First-principles data

Mn2PN3 (Cmc21) was studied in DFT-r2SCAN, where its net magnetic moment μ equals 0.00 μ_B/atom. Pt$_2$OS (P$\bar{4}$m2) was studied in Meep, on r2SCAN with the gap of HSE06, where its wire-grid PER at 193 nm equals 27.1 dB and its wire-grid polarizer transmittance at 193 nm equals 28 %. Within DFT-HSE06, MgTi$_4$Ni$_4$ZnGe$_5$ (R3m) is found to have a net magnetic moment μ of 0.00 μ_B/atom. tetrafluoroethylene (C$_2$F$_4$) (P2$_1$/c) was studied in DFT-HSE06, where its calculated E$_g$ equals 6.42 eV. CuHg$_2$GaS$_4$ (I$\bar{4}$) was studied in DFT-HSE06, where its calculated E$_g$ equals 0.98 eV. Within r2SCAN+U, Na$_2$AgCu$_3$O$_6$ (P$\bar{1}$) is found to have a modulus of elasticity in shear of 31 GPa and a Young's modulus E of 84 GPa. Within DFT-r2SCAN, Li$_2$IrAg (Fm$\bar{3}$m) is found to have a density ρ of 9.92 g/cm3, an E$_{hull}$ (compound itself excluded from the hull) of 345 meV atom⁻¹, a cohesive energy (E$_{coh}$) of 3.19 eV atom⁻¹ and a DOS at the Fermi level of 0.49 per eV per atom. Within DFT-HSE06, Li$_2$HgSiSe$_4$ (P$\bar{4}$2m) is found to have a calculated smallest direct band-gap energy E$_g$,dir of 2.17 eV. orthorhombic lanthanum gallate was studied in the study of doping limits (r2SCAN, against HSE06's band edges), where its p-type dopability limit above the valence band edge equals 1.16 eV and its n-type dopability limit below the conduction-band minimum (CBM) equals 1.12 eV. Within DFT-r2SCAN, Mg$_2$Hf$_2$PdCdB$_6$ (P3m1) is found to have a ρ$_{ph}$(300 K) along the best-conducting direction (r2SCAN) of 13.58 μΩ-cm, a ratio of the largest to the smallest principal resistivity calculated with r2SCAN of 6.12, a phonon-limited resistivity at 77 K from the Ziman formula (r2SCAN) of 3.13 μΩ-cm, a temperature coefficient of resistivity (TCR) due to electron-phonon scattering at room temperature, calculated with r2SCAN of 0.402 % per K, a Drude scattering time τ at room temperature of 16.1 fs and a r2SCAN plasma frequency of 4.01 eV. r-boron monosulfide (R$\bar{3}$m) was studied in DFT-HSE06, where its calculated E$_g$ equals 2.94 eV. As measured, it has an optical gap of 3.1 eV (rhombohedral (r-BS), powder, absorption onset at 400 nm, p-type, UV-vis absorption). Within DFT-HSE06, cubic zirconium oxysulfide is found to have a net magnetic moment μ of 0.00 μ_B/atom. pyrite-type GeN2 (Pa-3) was studied in DFT-HSE06, where its calculated smallest direct band-gap energy E$_g$,dir equals 4.38 eV. Within r2SCAN+rVV10, Ga8Te7Se5 (Pm) is found to have an enthalpy of formation of -0.50 eV atom⁻¹. Within r2SCAN+rVV10, from the Fermi surface, Bi$_3$Sb$_6$Te (R3m) is found to have a mean free-carrier plasma frequency ω$_{pl}$ of 4.67 eV. tellurium dioxide (TeO$_2$) (Pca2$_1$) was studied in HSE06+D3, where its net magnetic moment μ equals 0.00 μ_B/atom. NaCl-type lutetium monotelluride was studied in r2SCAN+rVV10, where its net magnetic moment μ equals 0.00 μ_B/atom. Zr$_4$Nb$_4$Ni (Cmc2$_1$) was studied in DFT-r2SCAN, where its net magnetic moment μ equals 0.00 μ_B/atom. Pt$_2$TiO$_6$ (Pbcn) was studied in r2SCAN+U, quasi-harmonic to first order, where its mean linear thermal expansivity α (r2SCAN+U, T = 300 K) equals 4.1 ×10⁻⁶ K⁻¹, its linear expansion coefficient α averaged over 300–1000 K using r2SCAN with a Hubbard U correction equals 5.5 ×10⁻⁶ K⁻¹, its mode-averaged Gruneisen parameter ⟨γ⟩ at room temperature calculated with r²SCAN+U equals 1.01 and its αK_T at room temperature from r²SCAN+U equals 2.81 MPa/K. Be$_2$SnGeP$_4$ (P$\bar{4}$m2) (temperature: 300) was studied in Boltzmann equation in PET-MAD, on a structure that the potential relaxed and DFT didn't, where its relative coherence contribution to the lattice thermal conductivity at room temperature (BTE, machine-learned potential) equals 0.22 %, its Γ$_{4ph}$/Γ$_{total}$ of heat-carrying modes (300 K, BTE, ML potential) equals 6.3 %, its mean free path above which phonons carry half of the heat at room temperature (Boltzmann transport, machine-learned potential) equals 155.8 nm, its κ$_L$ along a at room temperature (MLIP, BTE) equals 54.50 W/m·K, its MLIP-based phonon thermal conductivity in the b direction at room temperature from Boltzmann transport theory equals 54.50 W/m·K and its κ$_L$ along c at room temperature (MLIP-BTE) equals 25.88 W/m·K. Fe$_2$Ni (Cmcm) was studied in DFT-r2SCAN, where its volume equals 11.6 Å³ per atom. Within r2SCAN+rVV10, CdZn$_3$Se$_4$ (102) (C2) is found to have an IP of 5.96 eV. Within DFT-r2SCAN, Co3NiB2 (Pma2) is found to have a modulus of elasticity in shear of 128 GPa and a Young's modulus E of 332 GPa. Within Boltzmann equation in the hybrid HSE06, GaAlO$_3$ (R3c) (temperature: 300, grain: 20) is found to have an average κ$_L$ at room temperature (HSE06, BTE) of 16.74 W/m·K, a κ$_L$ along the lowest-κ direction at room temperature (HSE06, BTE) of 15.76 W/m·K, a max/min LTC anisotropy at room temperature (DFT-HSE06 + BTE) of 1.19, a HSE06-BTE average phonon linewidth normalized by frequency at room temperature of 1.32 %, a wave-like tunneling fraction of κ$_L$ at room temperature from the Boltzmann transport equation with HSE06 of 2.70 % and a directionally averaged HSE06 κ$_L$ at room temperature with 20 nm grains of 5.3 W/m·K.